DFT results

reaction HI* → H* + I* on Ru(0001) precovered with 1.9 (MeCp) per nm², 1.59 nm² cell; optB88-vdW//rev-vdW-DF2 (remark: the same calculation in rev-vdW-DF2 missed its lab check on clean surfaces' barriers; the clean surface's value is doubtful; the clean surface's cell may differ in width); transition-state energy relative to that on the clean surface, both referenced to the gas phase 0.21 eV